{"compound": "Zn(NO3)2", "space_group": "R-3", "system": "p-type conduction", "method": "r²SCAN + spin-orbit coupling", "remark": "The holes are so heavy that they may hop rather than move in bands, which the calculation assumes", "thermoelectric power at 600 K and a carrier density of 1e+18 cm⁻³ [uV/K]": 817, "thermoelectric power at 600 K and a carrier density of 1e+19 cm⁻³ [uV/K]": 618, "thermoelectric power at 600 K and a carrier density of 1e+20 cm⁻³ [uV/K]": 420, "thermoelectric power at 600 K and a carrier density of 1e+21 cm⁻³ [uV/K]": 220}
{"compound": "pyrite-type ZnSe2", "system": "p-type conduction", "method": "r²SCAN + spin-orbit coupling", "remark": "The undoped crystal's own electrons and holes change the coefficient by 10 μV/K or more up to 10¹⁸ per cm³ at 900 K, and the second set's often at heavier doping and lower temperature too. Those values hang on the gap, and on giving electrons and holes the same relaxation time. r2SCAN usually makes a gap too narrow. HSE06 gives these bands a gap of 1.64 eV", "thermoelectric power at 600 K and a carrier density of 1e+18 cm⁻³ [uV/K]": 629, "thermoelectric power at 600 K and a carrier density of 1e+19 cm⁻³ [uV/K]": 432, "thermoelectric power at 600 K and a carrier density of 1e+20 cm⁻³ [uV/K]": 239, "thermoelectric power at 600 K and a carrier density of 1e+21 cm⁻³ [uV/K]": 81}